- NbCu3Se3S (R3m), neutral Nb vacancy, pure-element reservoirs, 32-atom supercell: PET-OMat-S+D3(BJ) (machine-learned potential) formation energy 5.03 eV